cubic LiZn(100) grown on cubic LuS(100)
functional: r2SCAN+rVV10
work of separation W_sep: 0.995 J m-2
d_min (film–substrate): 2.48 angstrom
work function difference (LiZn minus LuS): 0.994 eV

tetragonal MoSi2(101) grown on hexagonal InN(10-10)
functional: r2SCAN+rVV10
remark: this method failed a lab check: work of separation
work of separation W_sep: 2.34 J m-2

Fm-3m SrO(100) on Pm-3m CsPbCl3(100)
functional: r2SCAN+rVV10
work of separation W_sep: 0.561 J m-2
d_min (film–substrate): 2.24 angstrom
interfacial dipole: -1.04 eV

monoclinic SrSiO3(10-1) grown on orthorhombic Al2TiO5(011)
functional: r2SCAN+rVV10
work of separation W_sep: 0.936 J m-2
d_min (film–substrate): 1.80 angstrom
interfacial dipole: -0.380 eV

cubic YSe(100) grown on fcc Cu(100), fit 2
functional: r2SCAN+rVV10
work of separation W_sep: 1.68 J m-2
d_min (film–substrate): 2.64 angstrom
work function difference (YSe minus Cu): -1.87 eV

rhombohedral RbErO2(10-11) grown on tetragonal AgAlSe2(110), fit 2
functional: r2SCAN+rVV10
work of separation W_sep: 0.801 J m-2
d_min (film–substrate): 1.74 angstrom
interfacial dipole: -3.28 eV

hexagonal TaB2(10-11) grown on TaN(10-10) (P-62m), fit 4
functional: r2SCAN+rVV10
work of separation W_sep: 3.11 J m-2
d_min (film–substrate): 1.49 angstrom
work function difference (TaB2 minus TaN): -0.197 eV

tetragonal TaO2(100) grown on cubic SrCl2(111)
functional: r2SCAN+rVV10
remark: this method failed a lab check: work of separation
work of separation W_sep: 0.710 J m-2

cubic AgBr(100) grown on cubic InP(110)
functional: r2SCAN+rVV10
work of separation W_sep: 0.805 J m-2
d_min (film–substrate): 2.41 angstrom
interfacial dipole: -0.210 eV

monoclinic Sc2Si2O7(110) grown on tetragonal AgAlS2(101)
functional: r2SCAN+rVV10
work of separation W_sep: 0.855 J m-2
d_min (film–substrate): 1.75 angstrom
interfacial dipole: -1.08 eV

P213 CoSi(110) on Pnma YAlO3(100), fit 2
functional: r2SCAN+rVV10
remark: this method failed a lab check: work of separation
work of separation W_sep: 1.32 J m-2

cubic GaN(111)A grown on cubic Si(111), fit 3
functional: r2SCAN+rVV10
work of separation W_sep: 3.47 J m-2
d_min (film–substrate): 1.71 angstrom
interfacial dipole: 0.935 eV

D8m W5Si3(100) grown on cubic SrSe(100)
functional: r2SCAN+rVV10
remark: this method failed a lab check: work of separation
work of separation W_sep: 1.21 J m-2

cubic Mo3Ga(100) grown on fcc Cu(110), fit 4
functional: r2SCAN+rVV10
work of separation W_sep: 3.88 J m-2
d_min (film–substrate): 2.39 angstrom
work function difference (Mo3Ga minus Cu): -0.383 eV

benitoite-type BaTiSi3O9(0001) grown on hexagonal ZnO(0001)A
functional: r2SCAN+rVV10
work of separation W_sep: 2.33 J m-2
d_min (film–substrate): 1.60 angstrom
interfacial dipole: -0.242 eV

hexagonal Mg(0001) grown on cubic ScAuSn(100)
functional: r2SCAN+rVV10
remark: this method failed a lab check: work of separation
work of separation W_sep: 1.53 J m-2